Simulation summary

crystal  space group  system  theory  remark  result
NbW3S3Se5  P3m1  -  HSE06+D3(BJ)  -  density of states within about 0.4 eV of the Fermi level 0.197 states/eV per atom
Fe2O3  R-3c  P substituting for O (P_O), sublattice concentration 1/24  r2SCAN  -  lattice constant a 5.007 Å; lattice constant c 13.73 Å; mean distance from the doped site to its 4 nearest neighbours 2.121 Å; change in volume per atom 14.69 %
Al2CS  I-42d  (110) surface, 10.6 Å film  r2SCAN  -  surface energy 1.6 J/m²
Ta2S3  P6_322  -  r2SCAN  -  density of states within about 0.4 eV of the Fermi level 0.445 states/eV per atom
LaGaAl2O6  P-1  -  DSH  -  calculated band gap 6.9 eV
PuB2C  R-3m  -  r2SCAN  -  density of states within about 0.4 eV of the Fermi level 0.610 states/eV per atom; spin polarisation near the Fermi level 64.73 %; largest spin moment on one atom 4.336 μB
HfNbWC3(11-20) slab  P3m1  film thickness 4.7 Å  r2SCAN  -  work function 4.0 eV
Zn4SSe3  P-43m  neutral S antisite on the Zn site (S_Zn), 32 atoms per supercell  r2SCAN+D4  -  calculated widest gap near the Fermi level 1.311 eV; calculated gap between filled and empty levels 1.311 eV
Hf3ZrO8  Pmm2  neutral Zr interstitial, 24-atom cell, from the pure elements  revTPSS  doubtful: it includes the strain energy of another functional's geometry  formation energy 3.3 eV
Zr6RuIn(10-10) slab  R-3  film thickness 9.3 Å  PBEsol  -  surface energy 1.9 J/m²
Au4In7Bi  P-43m  Sb substituting for Bi, 1 in 4  r2SCAN  -  substitution energy -0.1 eV
Cs2Sr4BiSbO10  C2/m  -  evGW0@r2SCAN  -  onset of strong absorption (10 per μm) 4.766 eV; reflectance at 589 nm 9.088 %; refractive index at 589 nm 1.863; extinction coefficient at 589 nm 0.000; refractive index at 193 nm 2.074; extinction coefficient at 193 nm 0.083
Ba2LaNbO6  C2/m  Rb substituting for Ba (Rb_Ba), sublattice concentration 1/6  PBEsol  -  net spin moment of the cell 1 μB; largest spin moment on one atom 0.132 μB
FrCu3S2  P-3m1  Ag substituting for Cu (Ag_Cu), sublattice concentration 1/18  r2SCAN  -  lattice constant a 5.395 Å; lattice constant c 6.855 Å; mean distance from the doped site to its 2 nearest neighbours 2.402 Å; change in volume per atom 0.914 %
β-UCdO4  -  -  LDA+SOC  -  calculated smallest direct gap 1.690 eV
B48AuSi15  Cm  -  HSE06  -  calculated widest gap near the Fermi level 1.433 eV; calculated gap between filled and empty levels 0.000 eV